r2SCAN predicts that intermetallic W3Re (Immm) (under uniaxial strain of -0.8% in the [010] direction) has a density of states within about 0.2 eV of the Fermi level of 0.578 states/eV per atom, a mean Fermi velocity of 6.504 10⁵ m/s, an energy relative to the unstrained cell of 1.402 meV/atom and a uniaxial stress, positive in tension of -3.407 GPa.
vdW-DF-C09 predicts that a two-dimensional crystal of tungsten vanadium selenide (WVSe4) (same cell size and shape as WMoSe4) has a density of states within about 0.2 eV of the Fermi level of 0.498 states/eV per atom, a spin polarisation near the Fermi level of -16.29 % and a largest spin moment on one atom of 0.661 μB.
PBEsol gives beta-MoGe2 ((001) plane strained biaxially by +1%) a density of states within about 0.2 eV of the Fermi level of 0.219 states/eV per atom, a mean Fermi velocity of 3.906 10⁵ m/s, an energy relative to the unstrained cell of 3.520 meV/atom and a mean in-plane stress, positive in tension of 3.905 GPa.
PBEsol predicts that intermetallic MnPtNi6 (Fm-3m) ((111) plane strained biaxially by -1.2%) has a density of states within about 0.2 eV of the Fermi level of 1.198 states/eV per atom, a spin polarisation near the Fermi level of -37.40 %, a largest spin moment on one atom of 3.387 μB, an energy relative to the unstrained cell of 5.117 meV/atom and a mean in-plane stress, positive in tension of -5.934 GPa.
PBE predicts that tantalum titanium silicide (TaTiSi2) (R-3m) ((0001) plane strained biaxially by -2%) has a density of states within about 0.2 eV of the Fermi level of 0.565 states/eV per atom and a mean Fermi velocity of 4.217 10⁵ m/s.
MS2 predicts that Ti2PBr (P-6m2) ((0001) plane strained biaxially by +1%) has a density of states within about 0.2 eV of the Fermi level of 0.636 states/eV per atom and a mean Fermi velocity of 2.238 10⁵ m/s.
r²SCAN+rVV10 gives RuCoPtCu (P4mm) a density of states within about 0.2 eV of the Fermi level of 0.962 states/eV per atom, a mean Fermi velocity of 3.405 10⁵ m/s, a spin polarisation near the Fermi level of 15.14 % and a largest spin moment on one atom of 1.773 μB.
LDA predicts that PbSi3C3Sn (P3m1) has a density of states within about 0.2 eV of the Fermi level of 0.225 states/eV per atom.